amorphous indium-gallium oxide (3:1 In:Ga), In atom (bonded to 5 O at 2.01 to 2.19 Å), quenched sample no. 7, free of defects / DFT (r2SCAN) (remark: such values missed their lab check, which had only other elements; a learned potential made the glass) / quadrupole coupling C_Q of ¹¹⁵In -88 MHz / field-gradient asymmetry η 0.48